trigonal calcium zinc vanadium fluoride CaZnVF6 (P-31c) | r2SCAN+U | principal EFG component Vzz at the Ca site: -0.24 ×10²¹ V/m² | asymmetry parameter η of the Ca EFG tensor: 0.00 | absolute value of the nuclear quadrupole coupling constant of calcium: 0.234 MHz | frequency of the uppermost Ca NQR line: 0.050 MHz | principal EFG component Vzz at the Zn site: 1.16 ×10²¹ V/m² | asymmetry parameter η of the Zn EFG tensor: 0.00